| Formula | Case | Method | Remark | Minimum energy thermochemically required for the reaction at 0 K [eV] |
|---|---|---|---|---|
| gas-phase dissociative electron attachment e⁻ + SiH3CH2SiH2Me → CH3SiH2CH2SiH2⁻ + H | parent molecule: 1,3-disilabutane | CCSD(T)//ωB97X-D3(BJ) | not checked against measurements | 2.48 |
| electron-induced heterolytic cleavage TaF5(PH3) → TaF4(PH3)⁺ + F⁻ in the gas phase | - | B2GP-PLYP-D3(BJ)//ωB97X-D3(BJ) | not checked against measurements | 9.40 |
| dissociative electron attachment to gas-phase CH2FCH2 yielding H⁻ and CH2FCH | parent molecule: 2-fluoroethyl radical | r2SCAN-D4//ωB97X-D3(BJ) | not checked against measurements; a ground state's spin is unsure | 3.83 |
| the gas-phase ion-pair formation e⁻ + IrCp(CO)(py) → IrCp(CO)⁻ + pyridine⁺ + e⁻ | py: pyridine | r2SCAN-D4//ωB97X-D3(BJ) | not checked against measurements | 9.06 |
| gas-phase dissociative ionization e⁻ + FeCpEt(CO) → FeCp(CO) + C2H5⁺ + 2 e⁻ | - | r2SCAN-D4//ωB97X-D3(BJ) | not checked against measurements; a ground state's spin is unsure | 10.22 |
| gas-phase dissociative electron attachment e⁻ + MoCl4(PMe3) → MoCl3(PMe3) + Cl⁻ | - | B2GP-PLYP-D3(BJ)//ωB97X-D3(BJ) | not checked against measurements; a ground state's spin is unsure | -0.04 |
| dissociative electron attachment to gas-phase SiFCl2Br yielding F⁻ and SiCl2Br | - | r2SCAN-D4//ωB97X-D3(BJ) | not checked against measurements | 3.07 |
| electron-induced heterolytic cleavage SiBr3I → SiBr3⁺ + I⁻ in the gas phase | - | ωB97M-V//ωB97X-D3(BJ) | not checked against measurements | 7.55 |
| gas-phase dissociative electron attachment e⁻ + InMe2(SiH3) → InMe2⁻ + SiH3 | - | B2GP-PLYP-D3(BJ)//ωB97X-D3(BJ) | not checked against measurements | 1.42 |
| dissociative ionization of gaseous TaOBr into TaBr + O⁺ + 2 e⁻ by electron impact | - | B2GP-PLYP-D3(BJ)//ωB97X-D3(BJ) | not checked against measurements; a ground state's spin is unsure; spin-contaminated | 21.83 |
| dissociative ionization of gaseous CHFI2 into CFI2 + H⁺ + 2 e⁻ by electron impact | - | PBE0-D3(BJ)//ωB97X-D3(BJ) | - | 17.47 |
| gas-phase dissociative ionization e⁻ + Pd(allyl)(OH) → Pd(OH)⁺ + allyl + 2 e⁻ | - | ωB97M-V//ωB97X-D3(BJ) | not checked against measurements; unsure, as CCSD(T) disagrees | 11.46 |
| reaction C2F5I(g) + e⁻ → CF2I⁺(g) + CF3⁻(g) + e⁻ | parent molecule: pentafluoroiodoethane | r2SCAN-D4//ωB97X-D3(BJ) | not checked against measurements | 10.16 |
| gas-phase dissociative electron attachment e⁻ + SiCl2(OEt) → SiCl(OEt)⁻ + Cl | - | CCSD(T)//ωB97X-D3(BJ) | not checked against measurements | 2.22 |
| the gas-phase ion-pair formation e⁻ + Si2 → Si⁺ + Si⁻ + e⁻ | parent molecule: disilicon | r2SCAN-D4//ωB97X-D3(BJ) | not checked against measurements | 10.12 |
| the gas-phase dissociative ionization e⁻ + GeH2Ph → GeH2⁺ (as loosely held pieces) + Ph + 2 e⁻ | - | ωB97M-V//ωB97X-D3(BJ) | not checked against measurements | 11.32 |